Simulation summary

- Ba2ZrTiO6 (space group Fm-3m, No. 225), -1.5% uniaxial strain along [111]: GGA-PBEsol (remark: without LO-TO splitting) ω_max(Γ) 787 1/cm
- InAl3N2P2 (space group P3m1): GGA-PBEsol C33 237.4 GPa, C44 39.96 GPa, ν (Hill average) 0.311, empirically predicted hardness H_V 6.945 GPa, v_L (polycrystal) 6.729 km/s, polycrystalline shear wave velocity 3.524 km/s
- Y2PtNi (space group P4/mmm): rev-vdW-DF2 atomic volume 20 Å3/atom
- HfSi4C3Ge2 (space group Cm, No. 8): HSE12 calculated band gap 0.0 eV